Computed values

| crystal | case | functional | result |
|---|---|---|---|
| Y/Mo co-doped tetragonal ZrO2 (P42/nmc) with 6.25% Y and 3.12% Mo on the cation sites | fully relaxed, single Zr29Y2MoO64 SQS | r2SCAN+rVV10 | mean net Bader charge of Y 2.26 e; mean net Bader charge of Zr 2.70 e; mean net Bader charge of Mo 2.81 e; mean net Bader charge of O -1.34 e |
| Pca2₁ HfO2 with 6.25% Y on cation sites, compensated by vacancies on 1.56% of O sites | on a (001) polar-phase template at +3% epitaxial strain, in its own energetically favored orientation, one Hf30Y2O63 quasirandom configuration | r2SCAN+rVV10 | mean net Bader charge of Y 2.25 e; mean net Bader charge of Hf 2.73 e; mean net Bader charge of O -1.37 e |